DFT results

We ran SevenNet-l3i5 (machine-learned potential) on Hf3TaC in Pm-3m and found that its polycrystalline P-wave velocity is 3.802 km s⁻¹, its v_t (polycrystal) is 1.814 km s⁻¹ and its Debye temperature derived from elastic moduli is 229.5 K.
We ran DFT (PBEsol) on RhIr3P4S4 in R3 and found that its polycrystalline P-wave velocity is 6.606 km s⁻¹, its v_t (polycrystal) is 3.865 km s⁻¹ and its Debye temperature derived from elastic moduli is 519.0 K.
When TiTaWGa in F-43m is calculated with PET-MAD-S 1.6 (machine-learned potential), the polycrystalline P-wave velocity is 4.392 km s⁻¹, the v_t (polycrystal) is 2.061 km s⁻¹ and the Debye temperature derived from elastic moduli is 273.3 K.
When Au2ZnGe in Fm-3m is calculated with MACE-MPA-0 (machine-learned potential), the polycrystalline P-wave velocity is 2.786 km s⁻¹, the v_t (polycrystal) is 0.279 km s⁻¹ and the Debye temperature derived from elastic moduli is 36.48 K.
We ran DFT (PBEsol) on Y2SeS2 in C2/m and found that its polycrystalline P-wave velocity is 4.707 km s⁻¹, its v_t (polycrystal) is 2.763 km s⁻¹ and its Debye temperature derived from elastic moduli is 308.1 K.
We ran DFT (PBEsol) on Nb6Al2InC3 in Cm and found that its polycrystalline P-wave velocity is 6.856 km s⁻¹, its v_t (polycrystal) is 4.051 km s⁻¹ and its Debye temperature derived from elastic moduli is 545.3 K.
We ran PET-OMat-S (machine-learned potential) on PdNiCa2 in Fm-3m and found that its polycrystalline P-wave velocity is 3.978 km s⁻¹, its v_t (polycrystal) is 1.912 km s⁻¹ and its Debye temperature derived from elastic moduli is 231.8 K.
We ran DFT (PBEsol) on Zn6Ni3Rh2Co in Immm and found that its polycrystalline P-wave velocity is 5.417 km s⁻¹, its v_t (polycrystal) is 2.750 km s⁻¹ and its Debye temperature derived from elastic moduli is 400.5 K.
When SiC3 in P31m is calculated with PET-OMAD-S (machine-learned potential), the polycrystalline P-wave velocity is 13.54 km s⁻¹, the v_t (polycrystal) is 8.577 km s⁻¹ and the Debye temperature derived from elastic moduli is 1406 K.
When ordered Hf0.5Zr0.5N in P4/mmm is calculated with DFT (PBEsol), the polycrystalline P-wave velocity is 6.825 km s⁻¹, the v_t (polycrystal) is 3.927 km s⁻¹ and the Debye temperature derived from elastic moduli is 573.5 K.
When Ni4RuTa in F-43m is calculated with r2SCAN meta-GGA (remark: doubtful), the polycrystalline P-wave velocity is 5.971 km s⁻¹, the v_t (polycrystal) is 3.289 km s⁻¹ and the Debye temperature derived from elastic moduli is 477.3 K.
We ran DFT (PBEsol) on ZnAgCu2 in Pm and found that its polycrystalline P-wave velocity is 4.532 km s⁻¹, its v_t (polycrystal) is 2.106 km s⁻¹ and its Debye temperature derived from elastic moduli is 298.4 K.
We ran DFT (PBEsol) on InLuB2O6 in R-3 and found that its polycrystalline P-wave velocity is 6.374 km s⁻¹, its v_t (polycrystal) is 3.333 km s⁻¹ and its Debye temperature derived from elastic moduli is 501.0 K.
When ordered BeZn2SeTe0.5S1.5 in Cm is calculated with DFT (PBEsol), the polycrystalline P-wave velocity is 5.097 km s⁻¹, the v_t (polycrystal) is 2.798 km s⁻¹ and the Debye temperature derived from elastic moduli is 343.3 K.
We ran DFT (PBEsol) on ordered Cd0.5Zn0.5SiSb1.5P0.5 in P1 and found that its polycrystalline P-wave velocity is 4.472 km s⁻¹, its v_t (polycrystal) is 2.468 km s⁻¹ and its Debye temperature derived from elastic moduli is 276.6 K.
We ran DFT (PBEsol) on TiYB4 in Immm and found that its polycrystalline P-wave velocity is 9.848 km s⁻¹, its v_t (polycrystal) is 6.411 km s⁻¹ and its Debye temperature derived from elastic moduli is 967.9 K.
When Hf2C in Fd-3m is calculated with PET-OMAD-S (machine-learned potential), the polycrystalline P-wave velocity is 4.173 km s⁻¹, the v_t (polycrystal) is 2.250 km s⁻¹ and the Debye temperature derived from elastic moduli is 295.6 K.
When In3Ag3Te5Se in Cm is calculated with DFT (PBEsol), the polycrystalline P-wave velocity is 3.497 km s⁻¹, the v_t (polycrystal) is 1.724 km s⁻¹ and the Debye temperature derived from elastic moduli is 196.2 K.
We ran PET-MAD-S 1.6+D3(BJ) (machine-learned potential) on AlYF6 in Fm-3m and found that its polycrystalline P-wave velocity is 7.146 km s⁻¹, its v_t (polycrystal) is 3.775 km s⁻¹ and its Debye temperature derived from elastic moduli is 501.5 K.
We ran PET-OMAD-S (machine-learned potential) on Ga4As3Bi in P-43m and found that its polycrystalline P-wave velocity is 4.006 km s⁻¹, its v_t (polycrystal) is 2.273 km s⁻¹ and its Debye temperature derived from elastic moduli is 258.1 K.
We ran DFT-LDA on Cr4VZr in F-43m and found that its polycrystalline P-wave velocity is 6.519 km s⁻¹, its v_t (polycrystal) is 2.898 km s⁻¹ and its Debye temperature derived from elastic moduli is 414.0 K.
We ran optB88-vdW on L12 AgCu3 in Pm-3m and found that its polycrystalline P-wave velocity is 4.285 km s⁻¹, its v_t (polycrystal) is 2.029 km s⁻¹ and its Debye temperature derived from elastic moduli is 283.1 K.
When Ca3CdRu2Zn6 in R3m is calculated with DFT (PBEsol), the polycrystalline P-wave velocity is 4.548 km s⁻¹, the v_t (polycrystal) is 2.391 km s⁻¹ and the Debye temperature derived from elastic moduli is 306.8 K.
We ran HSE06 hybrid DFT on SnCoFeMn in Pmmm (remark: doubtful: it relaxed to a cell whose proportions differ from the given one's by over 8%) and found that its polycrystalline P-wave velocity is 4.875 km s⁻¹, its v_t (polycrystal) is 2.919 km s⁻¹ and its Debye temperature derived from elastic moduli is 385.7 K.
We ran DFT (PBEsol) on Rh5IrW2 in Amm2 and found that its polycrystalline P-wave velocity is 5.891 km s⁻¹, its v_t (polycrystal) is 3.235 km s⁻¹ and its Debye temperature derived from elastic moduli is 446.2 K.
When In2HgTe2Se2 in P2 is calculated with DFT (PBEsol), the polycrystalline P-wave velocity is 2.821 km s⁻¹, the v_t (polycrystal) is 1.525 km s⁻¹ and the Debye temperature derived from elastic moduli is 160.3 K.
When Sn3Fe6TiHf2 in Immm is calculated with DFT (PBEsol), the polycrystalline P-wave velocity is 5.733 km s⁻¹, the v_t (polycrystal) is 3.288 km s⁻¹ and the Debye temperature derived from elastic moduli is 451.0 K.
When Bi4PbSnCd2 in I-4 is calculated with DFT-LDA, the polycrystalline P-wave velocity is 2.692 km s⁻¹, the v_t (polycrystal) is 1.296 km s⁻¹ and the Debye temperature derived from elastic moduli is 130.7 K.
When Sn4Pb2SiC in I-4 is calculated with DFT-LDA, the polycrystalline P-wave velocity is 3.779 km s⁻¹, the v_t (polycrystal) is 2.150 km s⁻¹ and the Debye temperature derived from elastic moduli is 239.0 K.
We ran DFT (PBEsol) on In2Ba3As3P in C2 and found that its polycrystalline P-wave velocity is 3.598 km s⁻¹, its v_t (polycrystal) is 1.996 km s⁻¹ and its Debye temperature derived from elastic moduli is 211.1 K.
When MgBa2TeO6 in Fm-3m is calculated with r2SCAN meta-GGA, the polycrystalline P-wave velocity is 6.033 km s⁻¹, the v_t (polycrystal) is 3.533 km s⁻¹ and the Debye temperature derived from elastic moduli is 490.8 K.
When Ga2InP2As in Cm is calculated with DFT (PBEsol), the polycrystalline P-wave velocity is 5.181 km s⁻¹, the v_t (polycrystal) is 2.950 km s⁻¹ and the Debye temperature derived from elastic moduli is 345.3 K.